Computed values

We ran DFT-r2SCAN on Sn (No. 221) and found that its density of states within about 0.4 eV of the Fermi level is 0.533 states/eV per atom and its highest zone-centre vibration of the computed cell is 112.4 cm⁻¹. We ran r2SCAN+D3(BJ) on Na2KTe3 (P-62m) and found that its density of states within about 0.4 eV of the Fermi level is 0.398 states/eV per atom. When VSSe (No. 156) is calculated with PBE+D3(BJ), the density of states within about 0.4 eV of the Fermi level is 0.504 states/eV per atom, the spin polarisation near the Fermi level is -14.82 % and the largest spin moment on one atom is 0.774 μB. We ran PW91 on Rh<sub>3</sub>Se<sub>8</sub> (No. 148) and found that its density of states within about 0.4 eV of the Fermi level is 0.287 states/eV per atom. When HfRu2IrO8 (Pmmm) is calculated with DFT-PBEsol, the density of states within about 0.4 eV of the Fermi level is 0.573 states/eV per atom. When Al<sub>6</sub>AgAuHf<sub>4</sub> (No. 12) (ε<sub>biax</sub> = -1% in the (001) plane) is calculated with DFT-PBEsol (remark: doubtful: the average over energy may be far from the value at the Fermi level itself, and can even change the other way), the density of states within about 0.4 eV of the Fermi level is 0.652 states/eV per atom. When Al<sub>9</sub>CuAg<sub>2</sub> (No. 123) (ε<sub>biax</sub> = +1.6% in the (001) plane) is calculated with DFT-r2SCAN, the density of states within about 0.4 eV of the Fermi level is 0.340 states/eV per atom, the energy relative to the unstrained cell is 4.373 meV/atom and the mean in-plane stress, positive in tension is 2.505 GPa. We ran PBE+D3(BJ) on Mo<sub>2</sub>V<sub>2</sub>S<sub>5</sub>Se<sub>3</sub> (No. 156) and found that its density of states within about 0.4 eV of the Fermi level is 0.282 states/eV per atom, its spin polarisation near the Fermi level is -11.84 % and its largest spin moment on one atom is 0.749 μB. When Co<sub>6</sub>MgGe<sub>6</sub> (No. 191) is calculated with SCAN, the density of states within about 0.4 eV of the Fermi level is 0.442 states/eV per atom. We ran DFT-r2SCAN on Ta<sub>5</sub>NbC<sub>6</sub> (No. 164) and found that its density of states within about 0.4 eV of the Fermi level is 0.309 states/eV per atom. When PdCrOSe (No. 6) (uniaxial strain ∥ [100]: +3%) is calculated with DFT (LDA), the density of states within about 0.4 eV of the Fermi level is 0.673 states/eV per atom, the largest spin moment on one atom is 2.002 μB, the energy relative to the unstrained cell is 3.795 meV/atom and the uniaxial stress, positive in tension is 3.020 GPa. When Co<sub>9</sub>NbTaTi (No. 38) (uniaxial strain ∥ [100]: -2%) is calculated with DFT-PBE (remark: doubtful: the cells may be in different spin or electronic states, so their differences needn't come from the stated change), the density of states within about 0.4 eV of the Fermi level is 1.189 states/eV per atom, the largest spin moment on one atom is 0.000 μB, the energy relative to the unstrained cell is -3.145 meV/atom and the uniaxial stress, positive in tension is -4.255 GPa. When Nb<sub>5</sub>C<sub>6</sub> (No. 193) (at the lattice parameters of Nb<sub>5</sub>N<sub>6</sub>) is calculated with DFT-PBEsol, the density of states within about 0.4 eV of the Fermi level is 0.386 states/eV per atom. When Ga<sub>10</sub>Fe<sub>2</sub>HfSr (No. 47) is calculated with DFT-PBEsol, the density of states within about 0.4 eV of the Fermi level is 0.415 states/eV per atom. When TaNbC2 (R-3m) is calculated with DFT-PBE, the density of states within about 0.4 eV of the Fermi level is 0.340 states/eV per atom. When Fe<sub>2</sub>CoO<sub>4</sub> (No. 227) is calculated with LAK, the density of states within about 0.4 eV of the Fermi level is 0.740 states/eV per atom, the spin polarisation near the Fermi level is 43.55 % and the largest spin moment on one atom is 2.526 μB. When Zr3Cu2Zn (Fd-3m) (at 3 GPa) is calculated with DFT-PBEsol, the density of states within about 0.4 eV of the Fermi level is 0.979 states/eV per atom. We ran rev-vdW-DF2 on Mo3ReS8 (Imm2) (-1% biaxial strain in the (010) plane) and found that its density of states within about 0.4 eV of the Fermi level is 0.243 states/eV per atom, its energy relative to the unstrained cell is 2.649 meV/atom and its mean in-plane stress, positive in tension is -2.295 GPa. We ran DFT-PBEsol on In<sub>2</sub>Eu<sub>3</sub>O<sub>5</sub>F<sub>2</sub> (No. 139) (remark: doubtful) and found that its density of states within about 0.4 eV of the Fermi level is 0.366 states/eV per atom and its spin polarisation near the Fermi level is 87.22 %. We ran DFT-PBEsol on Ga3AlN3P (P3m1) (+1.5% shear strain between [11-20] and [1-100]) and found that its density of states within about 0.4 eV of the Fermi level is 0.064 states/eV per atom, its energy relative to the unstrained cell is 0.725 meV/atom and its shear stress is 1.170 GPa. We ran rSCAN on PtSi<sub>5</sub>C<sub>5</sub>Sn (No. 156) and found that its density of states within about 0.4 eV of the Fermi level is 0.106 states/eV per atom. We ran GFN1-xTB (tight binding) on Mo<sub>3</sub>TaS<sub>8</sub> (No. 44) (uniaxial strain ∥ [001]: +1%) and found that its density of states within about 0.4 eV of the Fermi level is 0.296 states/eV per atom, its energy relative to the unstrained cell is 0.766 meV/atom and its uniaxial stress, positive in tension is 1.398 GPa. When CuO (No. 194) is calculated with PBE+D3(BJ) (remark: doubtful), the density of states within about 0.4 eV of the Fermi level is 0.944 states/eV per atom. When InHgPt (No. 160) is calculated with DFT-r2SCAN, the density of states within about 0.4 eV of the Fermi level is 0.390 states/eV per atom and the energy relative to the P3m1 order with 67% unlike pairs is -7.715 meV/atom. We ran DFT-PBEsol on LaCeB6C6 (R3m) (remark: doubtful) and found that its density of states within about 0.4 eV of the Fermi level is 0.530 states/eV per atom. We ran SCAN on CoMnSb (I-4m2) (remark: not the ground state) and found that its density of states within about 0.4 eV of the Fermi level is 0.658 states/eV per atom and its largest spin moment on one atom is 3.737 μB. When CrMo<sub>7</sub>N<sub>8</sub> (No. 8) (ε<sub>biax</sub> = -1.5% in the (001) plane) is calculated with DFT-r2SCAN, the density of states within about 0.4 eV of the Fermi level is 0.419 states/eV per atom. We ran LDA (VWN) on Sn<sub>3</sub>SiTe<sub>8</sub> (No. 164) and found that its density of states within about 0.4 eV of the Fermi level is 0.554 states/eV per atom. We ran DFT-PBEsol on YSc<sub>6</sub>N<sub>7</sub> (No. 166) and found that its density of states within about 0.4 eV of the Fermi level is 0.043 states/eV per atom. When PdPtGeSi (Pm) (-3.6% uniaxial strain along [001], other dimensions held) is calculated with DFT (LDA), the density of states within about 0.4 eV of the Fermi level is 0.265 states/eV per atom. We ran DFT (LDA) on spinel Cr<sub>2</sub>LiO<sub>4</sub> (at the lattice parameters of LiMo<sub>2</sub>O<sub>4</sub>) (remark: doubtful: the average over energy may be far from the value at the Fermi level itself, and can even change the other way) and found that its density of states within about 0.4 eV of the Fermi level is 0.525 states/eV per atom. We ran r2SCAN+D3(BJ) on MoHf<sub>2</sub>WS<sub>5</sub>Se<sub>3</sub> (No. 6) and found that its density of states within about 0.4 eV of the Fermi level is 0.465 states/eV per atom.